Compound	Space group	Case	Theory	Remark	Result
tetragonal TaNi9Sb2 (tantalum nickel antimonide)	P4/mmm, #123	-	r2SCAN	-	length of lattice vector a 3.671 Å; c 11.05 Å
tetragonal YTaGe (yttrium tantalum germanide)	P4/nmm, #129	(100)-oriented surface, slab thickness = 8.0 Å	r2SCAN	-	work function φ 3.8 eV
SrMg2I6 (strontium magnesium iodide)	-	two-dimensional structure	PBEsol	-	ionization potential (IP) 6.5 eV
AlB3P2As2	P3m1	(11-20) surface, 5.1 Å film	v2-sregTM	doubtful: the gap is so narrow that the bands may be crossed or inverted	calculated direct band gap 0.118 eV
tetragonal YSc2N3 (yttrium scandium nitride)	P4/nmm, #129	(001)-oriented surface, slab thickness = 13.8 Å	vdW-DF-cx	-	conduction band minimum below the vacuum level 2.8 eV
cubic In6Ga2PtO8 (indium gallium platinum oxide)	Fm-3m, #225	Hg(In) defect, 1 out of 12	r2SCAN	-	length of lattice vector a 10.06 Å; mean dopant-site bond length (CN = 5) 2.469 Å; volume change per atom 0.793 %
CdHg4S2Se3	I-4m2	(100) surface, 4.3 Å film	HSE06	-	calculated direct band gap 2.030 eV
IrCuZnGa intermetallic	-	(100) thin film, around 10 angstroms thick, outermost copper swapped out for gold	HSE06	doubtful	DOS within ~0.2 eV of EF 0.297 states/eV per atom
SrCaAuAg intermetallic	-	(110) thin film, around 8 angstroms thick, outermost silver swapped out for copper	PBEsol	-	avg. NN distance rNN 3.064 Å; geometric thickness (center to center of the outermost atoms) 5.449 Å; nearest-neighbour distance from a substitution site to the rest of the slab 2.944 Å
Ge2Si	Pmm2	P substituting for Si (site 1 of 4), 1 in 16	vdW-DF-cx	doubtful: it includes the strain energy of another functional's geometry	substitution energy E_sub 0.5 eV
trigonal K2NbCl6 (potassium niobium chloride)	P-3m1, #164	(10-10)-oriented surface, slab thickness = 11.9 Å	PBEsol	-	work function φ 3.6 eV
Li7TaO6	R3	Co substituting for Li (site 1 of 3), 1 in 14	PBEsol	-	total magnetic moment per cell 2 μ_B; largest on-site spin moment 1.915 μ_B
YPd2Sn intermetallic	-	(110) thin film, around 7 angstroms thick, outermost palladium swapped out for gold	rev-vdW-DF2	-	work function φ 4.1 eV
trigonal PdAuAgIn2 intermetallic	P3m1, #156	-	r2SCAN	-	V/N 20 Å³ per atom
tetragonal Pb4CdS5 (lead cadmium sulfide)	I4/m, #87	(001)-oriented surface, slab thickness = 8.8 Å	HSE06	-	surface energy per unit area 0.2 J m⁻²
rhombohedral SrGeF6	R-3m, #166	-	PBEsol	-	B0 63 GPa